Formula; Space group; System; Method; Result
rutile SnO2; P42/mnm; Cd on Sn's site, charge -1, spin 1/2, about C2h symmetry; DD-PBE0 on HSE06 geometries; "sum of Cd atomic spin populations 0.14 electrons; sum of O atomic spin populations 0.87 electrons; sum of Sn atomic spin populations -0.01 electrons"
zincblende GaP; -; Ga-site Cd adjacent to Ga-site Zn (CdGa–ZnGa), -1 charge state, S = 1/2, symmetry close to Cs; HSE06; "sum of Cd atomic spin populations 0.05 electrons; sum of Ga atomic spin populations 0.05 electrons; sum of P atomic spin populations 0.88 electrons; sum of Zn atomic spin populations 0.03 electrons"